Computed values

| Formula | Case | Functional | Remark | ASR (area-specific resistance) [fΩ m²] | Mean electron reflection probability [%] | Area-normalized Landauer conductance [×10¹⁵ S/m²] |
|---|---|---|---|---|---|---|
| Σ59 (553)[1-10] symmetric tilt grain boundary in rock-salt TiN | - | r²SCAN + Landauer transport | this method missed its lab check on pure metals' clean boundaries; may not be converged | 1.15 | 60.0 | 0.5224 |
| twin boundary on (41-53) in WC-type WC | - | LAK + Landauer transport | the same calculation in r2SCAN missed its lab check on pure metals' clean boundaries | 7.36 | 60.5 | 0.08222 |
| Pd3Si-terminated Fe2P-type Pd2Si(0001) / 7.4 O atoms per nm² / Pd3Si2-terminated Fe2P-type Pd2Si(0001) junction | sequence from the lowest layer up, close-packed rows parallel, top and bottom leads aligned | LAK + Landauer transport | the same calculation in r2SCAN missed its lab check on sharp joins of pure metals; an idealized interface; may not be converged; a lower structure may exist | 3.77 | 64.4 | 0.1707 |
| (22-43)[1-100] symmetric tilt grain boundary of hcp Hf | - | PBEsol + Landauer transport | the same calculation in r2SCAN missed its lab check | 2.39 | 56.1 | 0.2343 |
| Σ97 (978)[11-2] symmetric tilt grain boundary in bcc Ta | - | r²SCAN + Landauer transport | this method missed its lab check; may depend on the cell's size; may not be converged | 0.894 | 60.5 | 0.6771 |
| Ru(hcp)(0001) / TaN(NaCl-type)(111), 7 atomic planes, N-terminated / Ru(hcp)(0001) | stacking sequence from the bottom, 4:3:4 surface-cell match, coherency strain at most 0.3%, relative azimuthal rotation of close-packed rows between neighbours 30° then 30° | LAK + Landauer transport | the same calculation in r2SCAN missed its lab check on sharp joins of pure metals; an idealized interface; a form of nearly equal energy has another resistance; a layer is distorted or partly rebuilt | 58.2 | 99.0 | 0.01702 |
| fcc Ir(111) / melt-quenched Ti3SiN4 (≈ 10 Å) / fcc Ir(111) trilayer | lowest-energy of 3 small models, layers bottom-up, close-packed directions parallel, leads aligned | r²SCAN + Landauer transport | this method missed its lab check on sharp joins of pure metals; a learned potential made the glass; the film has at least partly crystallized | 12.8 | 96.1 | 0.07483 |
| L10 TiAl(101) / 7.2 Cl atoms per nm² / L10 TiAl(101) junction | sequence from the lowest layer up, close-packed rows parallel, top and bottom leads aligned | PBEsol + Landauer transport | the same calculation in r2SCAN missed its lab check on sharp joins of pure metals; an idealized interface; its magnetic state is unsure; a lower structure may exist | 2.42 | 67.8 | 0.2805 |